Computed values

amorphous In-Ga-Zn-O (In:Ga:Zn = 1:1:4), metal with a share of the trapped electrons at interstitial H (charge -1; with two electrons trapped on metals)
functional: LAK on r²SCAN geometries
remark: such values missed their lab check; a learned potential made the glass; most sites may ionize in a larger cell; most sites include a lasting rearrangement of the glass; most sites are probably less stable than at charge +1
zinc-67 quadrupolar coupling magnitude C_Q averaged across 15 sites where the atom is zinc: 18.0 MHz
unsigned ⁶⁷Zn QCC (C_Q), min. over 15 Zn sites: 11.5 MHz
15-site maximum of the magnitude of C_Q = eQV_zz/h for Zn-67 where the atom in question is Zn: 31.2 MHz
1σ variation over 15 Zn sites in the unsigned ⁶⁷Zn NMR quadrupolar coupling C_Q: 5.9 MHz